With PBEsol, we obtain for the step running along [1-210] that results from misorientation towards (10-10) on the (10-11) surface of hexagonal cobalt (P6_3/mmc) ((30-32) vicinal slab, no reconstruction, step height 1 layer, terrace width 12.5 Å, short first interlayer spacing on the terrace, lowest-energy step-edge termination (PBEsol), minimum coordination number 8 at Co) (remark: the same calculation in r2SCAN+rVV10 missed its lab check; depends on the convention for the terraces' area, here their perpendicular projection) a step energy per repeat unit along the edge of 105 meV and a step energy per unit length of 42.6 meV/Å.

Calculations on R3m-phase InGaZnO4 doped on the Zn site at Sb/(Sb + Zn) = 11.1 at.% (1.4×10²¹ Sb atoms/cm³) (Ga and Zn ordered into separate layers, periodic C_1h impurity centers in the neutral charge state, lattice vectors from r2SCAN before doping, SOC off) with HSE06 on r2SCAN geometries (remark: this method missed its lab check; another form is close in energy, and other methods may prefer it) yield a calculated band gap change of the undoped host at the same electron concentration in a jellium background of -0.130 eV, a blue shift of the absorption edge of the undoped host at the same electron concentration in jellium of 1.257 eV, an electron optical effective mass (undoped host, same electron concentration, jellium background) of 0.443 m0 and an unscreened plasma energy ħω_p of the undoped host at the same electron density in jellium of 2.06 eV.

Calculations on an O atom (bonded to 1 Ga and 3 Zn; to 1 Ga and 2 Zn without the defect; 3.74 Å from the defect) at an O vacancy holding two H (charge +2; as one H on metal and a hydroxyl; the missing O was bonded to 4 Zn; nearest metals Zn at 1.8 Å, Zn at 1.9 Å, Zn at 2.1 Å, Zn at 2.4 Å and Zn at 3.4 Å) in amorphous Ga-Zn-O with Ga:Zn = 1:2 with r2SCAN (remark: such values missed their lab check; a learned potential made the glass) yield a ¹⁷O QCC (C_Q) of 3.69 MHz and an EFG asymmetry parameter η of 0.88.

Calculations on Ti-alloyed polar Pca2₁ HfO2 with Ti on 12.5% of cation sites (in-plane lattice fixed to the polar phase's (001) plane at 0% biaxial strain, most stable orientation of this phase, one Hf28Ti4O64 special quasirandom structure) with r2SCAN+rVV10 yield an effective coordination of Ti atoms of 6.1, a d_mean(Ti), bond length of 2.020 angstrom, an effective coordination of Hf atoms of 6.8, a d_mean(Hf), bond length of 2.126 angstrom, an effective coordination of O atoms of 3.4 and a d_mean(O), bond length of 2.109 angstrom.